First-principles data

DFT (PBEsol) run on In2Ga2SbP3 in Fmm2 finished: density = 4.929 g/cc, nearest-neighbor distance averaged over all atoms = 2.453 angstrom, lattice constant a = 8.176 angstrom, lattice constant b = 8.247 angstrom, lattice constant c = 11.67 angstrom, average distance from Sb to its 4 nearest neighbors = 2.679 angstrom
DFT (r2SCAN) run on AgCu6 in C2/m, (001)-oriented surface, 11.5 Å thick film finished: calculated E_gap = 0.00 eV
DFT (PBEsol) run on TiSi2O6 in C2 finished: direction-averaged optical dielectric constant = 2.887, n∞ (orientational average) = 1.699
DFT (LDA) run on Sc5AlN6 in C2/m, carbon on the nitrogen site (next to 6 Sc), site fraction 1/12 finished: calculated E_gap (HOMO-LUMO) = 0.000 eV
r2SCAN+rVV10 run on alpha-HAlO2, (110)-oriented surface, 6.9 Å thick film finished: conduction band minimum below the vacuum level = 2.51 eV
DFT (r2SCAN) run on TaNbW2O8 in Cmm2, (010)-oriented surface, 10.5 Å thick film (remark: doubtful: it includes the strain energy of another functional's geometry) finished: surface formation energy = 1.65 J m-2
DFT (PBE) run on HfTiO4 in Pmn21, (100) surface, 7.8 Å film finished: surface formation energy = 0.46 J m-2
MACE-MPA-0 (machine-learned potential) run on NaAu2 in Fd-3m, gallium on the gold site, site fraction 1/16 finished: ΔE_sub = -0.04 eV